Computed values

| crystal | space group | case | method | remark | result |
|---|---|---|---|---|---|
| 2H-MoS2 | No. 194 | O-W pair (O_S–W_Mo), 2H polytype, lattice fixed to experiment, defect charge 0, point group Cs | r2SCAN meta-GGA | - | bond length O-W (at the defect) 2.038 Å; net spin moment 0 μB |
| bare RuAl(110) | - | O atom (bonded to W, and to Al and Ru of the surface) of intact adsorbed WOCl4, coverage 1.00 per nm² | r2SCAN+rVV10 | at best metastable, as a reacted form is lower | bond length O-W 1.80 Å; bond length O-Al (to the surface) 1.99 Å; bond length O-Ru (to the surface) 2.28 Å; height above the adsorbate-free surface's top heavy atom 1.6 Å |
| clean Ru(0001) | - | O atom (in Cl3OW; bonded to W, and to Ru of the surface) of reacted WOCl4 (split into Cl3OW (on Ru) and Cl (on Ru)), adsorbate coverage of 0.99 per nm² | r2SCAN+rVV10 | other products may be lower | bond length O-W 1.76 Å; bond length O-Ru (to the surface) 2.11 Å; height above the adsorbate-free surface's top heavy atom 2.1 Å |